* TaFeGe (P63mc), (11-20) surface, 4.1 Å film: PET-OMat-S (machine-learned potential) surface energy 1.69 J/m2
* CuPd3Y4 (Pmm2), neutral Pd-on-Cu antisite (Pd_{Cu}), 32-atom cell, from the pure elements: r2SCAN formation energy -1.35 eV
* BaRuO4 (P21/c): HSE06 lattice constant a 7.295 Å, lattice constant b 7.867 Å, lattice constant c 9.103 Å, β of the conventional cell 126.5 °
* (11-20) BiCoRbCl6 surface (P312), 6.7 Å film: PBEsol calculated band gap 0.75 eV